First-principles data

Crystal; System; Method; Remark; Transition level above valence band of Al0.25Ga0.75N (0/-1) [eV]
interstitial H near the SiO2/Al0.25Ga0.75N interfaces on both polar faces; 3.6 Å into amorphous SiO2 from interface 1 (metal-polar Al0.25Ga0.75N(0001)/SiO2), bonded to 1 O at charge +1 and to 1 Si at charge -1; TASK; "one site in one model; a metastable level in HSE06; the defect moves or rebonds away from this site; not converged with the cell's size; the same calculation in HSE06 missed its lab check"; 1.00